r2SCAN+rVV10 predicts that the ligand transfer F* + HBr → Br* + HF, which hands Br to a top Al atom (originally bonded to 3 O and 3 F) on fluorinated α-Al2O3(0001), with 15.3 F per nm² (1.37 nm² cell) has a QTAIM charge of the reacting F atom in the transition state of -0.77 e, a QTAIM charge of the reacting H atom in the transition state of 0.68 e and a QTAIM charge of the reacting Br atom in the transition state of -0.68 e.